Computed values

At the r2SCAN+rVV10 level, Sn3AsSe2 (space group C2/c, #15) shows a permittivity at 633 nm (ε1) of 14 and a permittivity at 633 nm (ε2) of 51.
According to r2SCAN+U, BaPrMn2O5 (space group P4/mmm, #123) has an interband ε2 (3 eV) of 0.93 and an interband ε2 (5 eV) of 1.3.
According to DFT (r2SCAN), MgNiAl5 (space group P4/mmm, #123) has a mean Bader charge (Mg) of 1.58 e, a mean Bader charge (Ni) of -3.63 e and a mean Bader charge (Al) of 0.41 e.
According to r2SCAN+U+rVV10, Tl2WCl6 (space group I4/mmm, #139) has a sizes of spin moments (with spin-orbit coupling, W) of 1.20 μB.